Calculated properties

crystal	symmetry	method	result
HfZrMoAu	P4/nmm	DFT-r2SCAN	theoretical density 12.32 g/cc; cohesive energy 5.65 eV atom⁻¹; DOS at the Fermi level 0.725 per eV per atom
Sr12Pb4Po3Te13	Im-3m	r2SCAN+rVV10	theoretical density 5.86 g/cc; formation energy ΔEcp relative to the most competing phases 32 meV/atom; cohesive energy 3.94 eV atom⁻¹
BaCo2SnN2	Cmmm	DFT-r2SCAN	theoretical density 5.55 g/cc; formation energy ΔEcp relative to the most competing phases 289 meV/atom; cohesive energy 4.11 eV atom⁻¹; DOS at the Fermi level 0.14 per eV per atom
CaMn3Ge	P4/nmm	DFT-r2SCAN	theoretical density 4.95 g/cc; formation energy ΔEcp relative to the most competing phases 17 meV/atom; cohesive energy 3.48 eV atom⁻¹; DOS at the Fermi level 0.05 per eV per atom
Y2MnNi3	P-3m1	DFT-r2SCAN	theoretical density 7.05 g/cc; formation energy ΔEcp relative to the most competing phases 76 meV/atom; cohesive energy 4.51 eV atom⁻¹; DOS at the Fermi level 0.65 per eV per atom
SrFeSi2O6	Pbca	r2SCAN+U	theoretical density 4.14 g/cc; formation energy ΔEcp relative to the most competing phases 7 meV/atom
YW4B	P6/mmm	DFT-r2SCAN	theoretical density 13.62 g/cc; formation energy ΔEcp relative to the most competing phases 306 meV/atom; cohesive energy 6.89 eV atom⁻¹; DOS at the Fermi level 0.76 per eV per atom
NiGa3O3	P-3m1	DFT-r2SCAN	theoretical density 5.78 g/cc; formation energy ΔEcp relative to the most competing phases 354 meV/atom; cohesive energy 4.35 eV atom⁻¹; DOS at the Fermi level 0.21 per eV per atom
Bi4O5S	Pcc2	r2SCAN+rVV10	theoretical density 9.03 g/cc; formation energy ΔEcp relative to the most competing phases 19 meV/atom; cohesive energy 3.96 eV atom⁻¹
Ba3MoS6	C2	DFT-r2SCAN	theoretical density 4.12 g/cc; formation energy ΔEcp relative to the most competing phases 78 meV/atom; cohesive energy 4.63 eV atom⁻¹
YCoMnO5	P2_1/c	r2SCAN+U	theoretical density 5.66 g/cc; formation energy ΔEcp relative to the most competing phases 95 meV/atom
SnSF2	P4/nmm	DFT-r2SCAN	theoretical density 3.79 g/cc; formation energy ΔEcp relative to the most competing phases 60 meV/atom; cohesive energy 3.79 eV atom⁻¹